Crystal  Space group  Theory  Result
Np$_{3}$URb$_{4}$S$_{8}$  R$\bar{3}$m  r2SCAN+rVV10  mean Bader basin volume V$_{Bader}$ of Rb 27.7 Å^3; mean Bader basin volume V$_{Bader}$ of U 21.6 Å^3; mean Bader basin volume V$_{Bader}$ of Np 21.5 Å^3; mean Bader basin volume V$_{Bader}$ of S 32.4 Å^3
Cu$_{3}$Pd$_{12}$Co  P4/mmm  r²SCAN  mean Bader basin volume V$_{Bader}$ of Co 10.9 Å^3; mean Bader basin volume V$_{Bader}$ of Pd 15.2 Å^3; mean Bader basin volume V$_{Bader}$ of Cu 11.2 Å^3
GaPt$_{6}$Ni  P4/mmm  r²SCAN  mean Bader basin volume V$_{Bader}$ of Ni 9.9 Å^3; mean Bader basin volume V$_{Bader}$ of Pt 16.2 Å^3; mean Bader basin volume V$_{Bader}$ of Ga 10.2 Å^3
Y3As2  Pnma  r2SCAN+rVV10  mean Bader basin volume V$_{Bader}$ of Y 18.8 Å^3; mean Bader basin volume V$_{Bader}$ of As 34.0 Å^3